Calculated properties

Crystal; Space group; Functional; Result
chalcopyrite CuAlSe₂; -; PET-OMAD-S (machine-learned potential); "elastic stiffness coefficient c44 37.91 GPa; νH 0.332; aggregate compressional wave velocity VP 4.671 km/s; polycrystalline shear wave velocity 2.344 km/s; θD from elastic constants 282.3 K"
Z-phase TaCrN; P4/nmm; MACE-MPA-0 (machine-learned potential); "elastic stiffness coefficient c44 108.1 GPa; νH 0.301; aggregate compressional wave velocity VP 5.931 km/s; polycrystalline shear wave velocity 3.162 km/s; θD from elastic constants 470.7 K"
Co₃Zn; R3̄m, No. 166; SevenNet-l3i5 (machine-learned potential); "elastic stiffness coefficient c44 52.43 GPa; νH 0.347; aggregate compressional wave velocity VP 5.388 km/s; polycrystalline shear wave velocity 2.606 km/s; θD from elastic constants 383.9 K"
Hf₆PtSe₂; P6̄2m, No. 189; PET-MAD-S 1.6 (machine-learned potential); "elastic stiffness coefficient c44 75.80 GPa; νH 0.303; aggregate compressional wave velocity VP 4.046 km/s; polycrystalline shear wave velocity 2.152 km/s; θD from elastic constants 266.1 K"
Ir2InGa; P4/mmm; MACE-MPA-0 (machine-learned potential); "elastic stiffness coefficient c44 63.51 GPa; νH 0.358; aggregate compressional wave velocity VP 4.427 km/s; polycrystalline shear wave velocity 2.082 km/s; θD from elastic constants 279.0 K"
Sr₂Au₂PAs; P6̄m2, No. 187; PBEsol; "elastic stiffness coefficient c44 31.46 GPa; νH 0.257; aggregate compressional wave velocity VP 3.880 km/s; polycrystalline shear wave velocity 2.220 km/s; θD from elastic constants 257.2 K"
ZnSiO₃ ilmenite; -; PBEsol; "elastic stiffness coefficient c44 26.90 GPa; νH 0.351"
HfZrBi; I4mm, No. 107; MACE-MPA-0 (machine-learned potential); "elastic stiffness coefficient c44 67.12 GPa; νH 0.272; aggregate compressional wave velocity VP 3.985 km/s; polycrystalline shear wave velocity 2.229 km/s; θD from elastic constants 260.3 K"
Co2Ni3Cu; P-3m1; MACE-MPA-0 (machine-learned potential); "elastic stiffness coefficient c44 79.80 GPa; νH 0.291; aggregate compressional wave velocity VP 5.878 km/s; polycrystalline shear wave velocity 3.192 km/s; θD from elastic constants 474.9 K"
ScRuNiSi₂; I4̄m2, No. 119; SevenNet-0 (machine-learned potential); "elastic stiffness coefficient c44 31.60 GPa; νH 0.389; aggregate compressional wave velocity VP 5.832 km/s; polycrystalline shear wave velocity 2.485 km/s; θD from elastic constants 339.4 K"
TaNiCu; P6̄m2, No. 187; EAM (force field); "elastic stiffness coefficient c44 40.84 GPa; νH 0.335; aggregate compressional wave velocity VP 4.156 km/s; polycrystalline shear wave velocity 2.069 km/s; θD from elastic constants 291.5 K"
CdZn₅Se₄Te₂; P31m, No. 157; r²SCAN; "elastic stiffness coefficient c44 21.09 GPa; νH 0.306; aggregate compressional wave velocity VP 4.071 km/s; polycrystalline shear wave velocity 2.150 km/s; θD from elastic constants 243.4 K"